{"compound": "Pt2FeAl", "space_group": "I4/mmm", "system": "(112) surface, slab: large", "method": "r²SCAN", "ΔE_C* (r2SCAN) [eV]": 3.23, "ΔE_O* (r2SCAN) [eV]": -0.42, "carbon adsorption energy minus oxygen adsorption energy with the r2SCAN meta-GGA functional [eV]": 3.65}
{"compound": "GePd₃Sn₂", "space_group": "P2₁/c, no. 14", "system": "(100)-oriented surface", "method": "r²SCAN", "ΔE_C* (r2SCAN) [eV]": 4.29, "r²SCAN adsorption energy of CH₃ [eV]": 0.46, "E_ads(C) − E_ads(CH₃) (r²SCAN) [eV]": 3.82}
{"compound": "MoNi₂P₄W", "space_group": "Pmmn, no. 59", "system": "slab: large", "method": "r²SCAN", "ΔE_C* (r2SCAN) [eV]": 2.00, "ΔE_O* (r2SCAN) [eV]": -0.58, "carbon adsorption energy minus oxygen adsorption energy with the r2SCAN meta-GGA functional [eV]": 2.58}
{"compound": "Co₃Cu₂Pt", "space_group": "P3̄m1, no. 164", "system": "(0001)-oriented surface, slab: large", "method": "r²SCAN", "ΔE_C* (r2SCAN) [eV]": 3.48, "r²SCAN adsorption energy of CH₃ [eV]": 0.64, "E_ads(C) − E_ads(CH₃) (r²SCAN) [eV]": 2.85}
{"compound": "CaNi₄Zn₉", "space_group": "I4/mcm, no. 140", "system": "(100)-oriented surface, slab: large", "method": "r²SCAN", "ΔE_C* (r2SCAN) [eV]": 2.37, "ΔE_O* (r2SCAN) [eV]": -0.87, "carbon adsorption energy minus oxygen adsorption energy with the r2SCAN meta-GGA functional [eV]": 3.24}
{"compound": "BMg₃Pt₅", "space_group": "P6̄2m, no. 189", "system": "(112̄0)-oriented surface, slab: large", "method": "r²SCAN", "ΔE_C* (r2SCAN) [eV]": 2.11, "ΔE_O* (r2SCAN) [eV]": 0.00, "carbon adsorption energy minus oxygen adsorption energy with the r2SCAN meta-GGA functional [eV]": 2.11}
{"compound": "Pd₄SiZn₃", "space_group": "P4/mmm, no. 123", "system": "(112)-oriented surface, slab: large", "method": "r²SCAN", "ΔE_C* (r2SCAN) [eV]": 3.33, "r²SCAN adsorption energy of CH₃ [eV]": 0.65, "E_ads(C) − E_ads(CH₃) (r²SCAN) [eV]": 2.68}
{"compound": "Cu2AuBe2", "space_group": "I4/mmm", "system": "(001) surface", "method": "r²SCAN", "ΔE_C* (r2SCAN) [eV]": 1.96, "r²SCAN adsorption energy of CO [eV]": -1.09, "E_ads(C) − E_ads(CO) (r²SCAN) [eV]": 3.05}
{"compound": "Mo2Ga2C", "space_group": "P63/mmc", "system": "(0001) surface, slab: large", "method": "r²SCAN", "ΔE_C* (r2SCAN) [eV]": 1.94, "ΔE_O* (r2SCAN) [eV]": -0.93, "carbon adsorption energy minus oxygen adsorption energy with the r2SCAN meta-GGA functional [eV]": 2.86}
{"compound": "NiP₂W", "space_group": "P6₃/mmc, no. 194", "system": "(101̄4)-oriented surface, slab: large", "method": "r²SCAN", "ΔE_C* (r2SCAN) [eV]": 1.73, "ΔE_O* (r2SCAN) [eV]": -0.84, "carbon adsorption energy minus oxygen adsorption energy with the r2SCAN meta-GGA functional [eV]": 2.57}
{"compound": "Co₃Ni", "space_group": "P6₃/mmc, no. 194", "system": "(0001)-oriented surface, slab: large", "method": "r²SCAN", "ΔE_C* (r2SCAN) [eV]": 2.40, "ΔE_O* (r2SCAN) [eV]": -0.30, "carbon adsorption energy minus oxygen adsorption energy with the r2SCAN meta-GGA functional [eV]": 2.70}
{"compound": "B2 NiGa", "space_group": "Pm-3m", "system": "(110) surface, slab: large", "method": "r²SCAN", "ΔE_C* (r2SCAN) [eV]": 3.07, "r²SCAN adsorption energy of CH₃ [eV]": 1.08, "E_ads(C) − E_ads(CH₃) (r²SCAN) [eV]": 1.99}
{"compound": "Cu₃Ga₂Ni₆Si", "space_group": "P3̄m1, no. 164", "system": "(0001)-oriented surface, slab: large", "method": "r²SCAN", "ΔE_C* (r2SCAN) [eV]": 4.64, "r²SCAN adsorption energy of CH₃ [eV]": 0.54, "E_ads(C) − E_ads(CH₃) (r²SCAN) [eV]": 4.10}
{"compound": "Mo3Ga2C", "space_group": "P4132", "system": "(110) surface, slab: large", "method": "r²SCAN", "ΔE_C* (r2SCAN) [eV]": 2.06, "ΔE_O* (r2SCAN) [eV]": -0.96, "carbon adsorption energy minus oxygen adsorption energy with the r2SCAN meta-GGA functional [eV]": 3.02}
{"compound": "Co₈Ga₇Ge₅", "space_group": "P3m1, no. 156", "method": "r²SCAN", "remark": "+2.44 eV on another face", "ΔE_C* (r2SCAN) [eV]": 3.29}